DFT results

DFT-r2SCAN gives CsNaH4N2 [Pm] (remark: doubtful) a hole mass (harmonic mean over directions) of 1.306 m_e.

SevenNet-l3i5 (machine-learned potential) gives BaCaPtAl [R3m] (remark: without LO-TO splitting) a top optical phonon of 292 cm⁻¹.